crystal; space group; method; result
Pb3ZnSeTe3; No. 6; HSE03; effective mass of electrons 0.28 mₑ
CaInN; P4/nmm; DFT-r2SCAN; N(E) within ~0.2 eV of E_F 0.118 states/eV per atom